Simulation summary

| Crystal | System | Method | Remark | log10(r_net / s⁻¹) per site at 150 °C, competing reactions neglected | log10(r_net / s⁻¹) per site at 250 °C, competing reactions neglected | log10(r_net / s⁻¹) per site at 350 °C, competing reactions neglected |
|---|---|---|---|---|---|---|
| amorphous SiO2 with 4.1 OH/nm² | reaction O-[C4H12NSi]* + MoCp2H2 → O-MoH(C5H5)2* + [C4H12NSi]H (MoCp2H2 = bis(cyclopentadienyl)dihydridomolybdenum) at a full inhibitor layer of bis(dimethylamino)dimethylsilane (bound by SiMe2(NMe2)2 + H* → SiC4H12N* + C2H7N; 2.1 per nm²), less one molecule per cell,, 1.45 nm² cell, gas at 10 Pa | transition-state theory on r²SCAN+rVV10 | not checked against measurements; an unconfirmed saddle; one patch of a glass that a learned potential made; the reference layer relaxed to a lower form; the slab has a lower form; with estimated vibrations | -27.9 | -22.7 | -19.1 |